DFT results

Q: What does hybrid DFT (HSE06) give for N on O's site with added H near the interface of amorphous Al2O3 on β-Ga2O3(-201) (3.3 Å into the β-Ga2O3 from interface 1) (remark: one site in one model; a metastable level; the passivant doesn't stay bonded at the defect; its depth differs with its charge; this method missed its lab check)?
A: The thermodynamic transition level ε(+4/+3) relative to the β-Ga2O3 VBM is 1.10 eV.

Q: What does TASK give for an oxygen vacancy near the a-SiO2/β-Ga2O3(-201) interface (site 2.9 Å inside β-Ga2O3, measured from interface 1, coordinated by 4 Ga) (remark: one site in one model; not converged with the cell's size; the same calculation in HSE06 missed its lab check)?
A: The thermodynamic transition level ε(+2/0) relative to the β-Ga2O3 VBM is 2.29 eV and the thermodynamic transition level ε(0/-2) relative to the β-Ga2O3 VBM is 3.11 eV.